DFT results

orthorhombic MgCdSeTe [Pmm2], keeping the MgZnSeTe lattice by LDA (remark: without LO-TO splitting) -> ω_max(Γ) 334 cm^-1
HfZr2Al [Fm-3m] by PBE (remark: without LO-TO splitting) -> ω_max(Γ) 243 cm^-1
tetragonal PbSrTi2O6 [P4mm] by SevenNet-0 (machine-learned potential) (remark: without LO-TO splitting) -> ω_max(Γ) 770 cm^-1
TiRuIrAl [P4mm], at 9 GPa by optB88-vdW (remark: without LO-TO splitting) -> ω_max(Γ) 417 cm^-1